Computed values

Si6CGe5 [P3m1], Sb substituting for Ge (site 1 of 5), 1 in 15 by PET-OMat-S (machine-learned potential) => ΔE$_{sub}$ 0.93 eV
SnO$_2$ (tin(IV) oxide) [I4/m], (100) face, d$_{slab}$ = 10.7 Å by DFT (PBEsol) => calculated E$_{gap}$ 0.82 eV; vs measured: bulk SnO2 (rutile, P42/mnm): band gap 3.6 eV (direct, low temperature)
CoReP [Pnma] by DFT (PBE) => ΔE$_f$ -0.35 eV/atom
YHfZrTi [Cm] by DFT (PBE) => average DOS within approximately ±0.4 eV of the Fermi level 1.235 states/eV per atom, ΔH$_{mix}$ relative to YHfZr$_2$ (Pmm2) and YHfTi$_2$ (Pmm2) -1.050 meV atom⁻¹
ordered AlP$_{0.5}$As$_{0.5}$ [P3m1], (11$\bar{2}$0) face, d$_{slab}$ = 5.9 Å by DFT-LDA => CBM depth below vacuum 4.60 eV
H$_2$Cd$_2$O$_2$BrCl [P3m1], (11$\bar{2}$0) face, d$_{slab}$ = 7.4 Å by hybrid DFT (HSE06) => E$_{vac}$ − E$_{VBM}$ 7.92 eV
Sn$_3$Si$_4$ [R3m], Al atom occupying a Sn lattice site (site 4 of 6), 5.56% Al substitution by DFT (PBE) => cell length a 4.191 angstrom, lattice parameter c 72.94 angstrom, avg. dopant–NN distance (4 neighbors) 2.464 angstrom, per-atom volume change ΔV/V$_0$ -1.290 %
Ni$_3$Ru$_3$ZrSc [P$\bar{4}$m2] by MS2 (remark: doubtful: it includes the strain energy of another functional's geometry) => ΔE$_f$ -0.23 eV/atom